Calculated properties

Crystal & System & Functional & Remark & Result \\
\hline
hydrogen-covered (110) surface of silicon & reaction SnCl2(g) + H* → SnHCl2* (insertion in a surface bond) at a surface Si atom, periodic cell with a 1.25 nm² cross section & transition-state theory on r²SCAN+rVV10 & not checked against measurements & log10 of the rate constant (s⁻¹) for reaction from the adsorbed state at 800 °C 5.0; log10 of the rate constant (s⁻¹) for reaction from the adsorbed state at 1000 °C 6.2 \\
Si$_{0.5}$Ge$_{0.5}$(100)-(2×1) with one F per dimer atom & etch step (*Ge)SiF3 + *Ge-F → *Ge + *Ge + SiF4(g) (SiF4 leaving, with a neighbour's F; once the site has reacted with 2 F2), starting geometry around one Si atom: Si-F bonds of 1.56, 1.59 and 1.59 Å, Si-Ge bond of 2.36 Å, in a cell of 1.22 nm² & transition-state theory on HSE06-D3(BJ)//r²SCAN+rVV10 & r2SCAN+rVV10 missed its lab check on barriers; one random arrangement of the alloy & base-10 logarithm of the rate constant over the barrier, in s⁻¹, at 25 °C 2.1; base-10 logarithm of the rate constant over the barrier, in s⁻¹, at 250 °C 6.7; base-10 logarithm of the rate constant over the barrier, in s⁻¹, at 600 °C 9.1 \\